DFT results

DFT-r2SCAN predicts that orthorhombic HfGa5 (Cmmm) (at the lattice parameters of HfAl5) has a lowest Γ-point phonon frequency excluding acoustic modes (imaginary reported as negative) of 51.62 cm^-1. DFT-r2SCAN predicts that trigonal DyZr2N3 (P-3m1) has a DOS near E_F (about ±0.2 eV) of 0.813 states/eV per atom, a degree of spin polarisation around E_F of -69.06 % and a largest single-site spin moment (m_max) of 4.715 μB. DFT-r2SCAN predicts that hexagonal NaBrF2 (P63/mmc) has a lowest Γ-point phonon frequency excluding acoustic modes (imaginary reported as negative) of -42.86 cm^-1, a ⟨ε_∞⟩ of 2.362 and a long-wavelength refractive index n_∞ averaged over polarisation directions of 1.537. PET-MAD-S 1.6 (machine-learned potential) predicts that orthorhombic Ta2ZrAsP2 (Amm2) has a lowest Γ-point phonon frequency excluding acoustic modes (imaginary reported as negative) of 128.4 cm^-1. MACE-MPA-0 (machine-learned potential) predicts that InAu2Sb (Pm) (+1.5% uniaxial strain along [010]) has a V/N of 22.7 Å³ per atom. DFT-r2SCAN predicts that rhombohedral MoCo3Si4 (R3) has a DOS near E_F (about ±0.2 eV) of 0.692 states/eV per atom. DFT-PBEsol gives Co4PtAl5 (P4/mmm) (+1.12% shear strain between [110] and [001]) (remark: without LO-TO splitting) a maximum zone-center phonon frequency (no LO-TO splitting) of 411 cm^-1. DFT-HSE06 gives orthorhombic La2Cu2Al5Ga (Amm2) a calculated VBM–CBM gap of 0.00 eV.